Calculated properties

crystal & space group & system & method & Debye temperature from elastic wave velocities [K] \\
\hline
MgBe$_2$ZnS$_4$ (magnesium beryllium zinc sulfide) & P$\bar{4}$2m, no. 111 & - & DFT-PBEsol & 467.3 \\
Hf5Al & Cmmm & - & DFT-HSE06 & 266.7 \\
Cs$_2$TlInTe$_2$ (cesium thallium indium telluride) & Pm, no. 6 & 1 + 1 superlattice & DFT-PBEsol & 99.81 \\
Sr$_2$AsCl & R$\bar{3}$m, no. 166 & - & DFT-PBEsol & 232.8 \\
MgCdZnSe3 & R3m & - & DFT-PBEsol & 216.2 \\
Cu$_2$ZnSiSSe$_3$ & Cm, no. 8 & - & PBE0 & 308.4 \\
Zn5SSe4 & I-4 & - & DFT-PBEsol & 287.4 \\
MgCdZn$_3$Se$_5$ (magnesium cadmium zinc selenide) & R3m, no. 160 & - & DFT-PBEsol & 236.2 \\
Cu$_2$GaBTe$_4$ & I$\bar{4}$, no. 82 & - & DFT-PBEsol & 266.0 \\
Sc$_2$ZrN$_3$ (scandium zirconium nitride) & Immm, no. 71 & - & DFT-PBEsol & 831.0 \\
Y-Ni-In compound YNi$_2$In & R$\bar{3}$m, no. 166 & - & DFT-PBEsol & 281.4 \\
K3AgCl4 & Cmmm & - & optB88-vdW & 215.8 \\
Ga$_8$P$_3$As$_4$Sb & Pm, no. 6 & - & GFN1-xTB (tight binding) & 299.4 \\
Ga$_3$AlBSb$_5$ & Imm2, no. 44 & - & PET-OMAD-S (machine-learned potential) & 268.3 \\
Nb-Au compound NbAu & P4/mmm, no. 123 & - & DFT-HSE06 & 306.7 \\
Ni-Ag compound Ni$_2$Ag$_5$ & C2/m, no. 12 & - & DFT-PBEsol & 263.8 \\
TaZrMo$_2$P$_4$ (tantalum zirconium molybdenum phosphide) & Pmm2, no. 25 & - & DFT-HSE06 & 542.2 \\
AgAlSiS$_4$ & I$\bar{4}$, no. 82 & - & DFT-r2SCAN & 318.5 \\
BaSrPtCl (barium strontium platinum chloride) & P2$_1$/m, no. 11 & - & DFT-PBEsol & 163.4 \\
Ga$_3$AsS$_2$ & Immm, no. 71 & - & DFT-PBEsol & 360.0 \\
La-Cu-Zn compound LaCuZn$_2$ & R3m, no. 160 & - & DFT-PBEsol & 233.1 \\
Ba5Bi2OS & P4/mmm & - & DFT-PBEsol & 189.7 \\
PtSn$_3$S$_7$Se & R3m, no. 160 & - & DFT-PBEsol & 268.5 \\
Cu$_2$AlBSe$_4$ & I$\bar{4}$, no. 82 & - & HSEsol & 344.4 \\
Ti-Co-Zn compound TiCoZn & Cmcm, no. 63 & - & DFT-HSE06 & 422.9 \\
Al$_8$N$_5$P$_3$ & P3m1, no. 156 & - & DFT-PBEsol & 611.1 \\
Ni-Cu-In compound NiCu$_2$In & P4/mmm, no. 123 & - & DFT-PBEsol & 327.7 \\
BaMgBiH (barium magnesium bismuth hydride) & P4/nmm, no. 129 & - & DFT-HSE06 & 212.9 \\
aluminium monoxycarbide (Al$_2$CO) & R$\bar{3}$m, no. 166 & - & vdW-DF & 904.1 \\
ZnInGaS$_3$Te & P1, no. 1 & - & PET-OMAD-S+D3(BJ) (machine-learned potential) & 254.3 \\
MgSb$_2$ (magnesium antimonide) & Immm, no. 71 & - & DFT-PBEsol & 236.2 \\
SrAuSi (strontium gold silicide) & P$\bar{6}$m2, no. 187 & - & DFT-HSE06 & 238.2 \\